Simulation summary

With HSE03, we obtain for InCu₇O₄ in C2/m a theoretical VBM–CBM gap of 0.91 eV.

With GGA-PBEsol, we obtain for wurtzite CrSe a theoretical VBM–CBM gap of 0.00 eV.

Calculations on Zr₂SiN₄ in Cc with GGA-PBE yield a theoretical VBM–CBM gap of 2.02 eV.

Calculations on WIr in Pm3̄m (in the unit cell of WAg) with GGA-PBEsol yield a theoretical VBM–CBM gap of 0.00 eV.

With r²SCAN, we obtain for orthorhombic perovskite BaTiO₃ ((010)-plane biaxial strain: +2%) a theoretical VBM–CBM gap of 2.70 eV. Measurements on BaTiO3 (P4mm) find a band gap of 3.3 eV (n-type).

Calculations on Na₂AuP in Cmcm with GGA-PBE yield a theoretical VBM–CBM gap of 0.33 eV.

Calculations on bayerite (H₃AlO₃) ((100)-plane biaxial strain: -3%) with PBEsol+D3(BJ) yield a theoretical VBM–CBM gap of 5.73 eV.

With GGA-PBEsol, we obtain for AgIn in Pm3̄m (in the unit cell of AgCd) a theoretical VBM–CBM gap of 0.00 eV.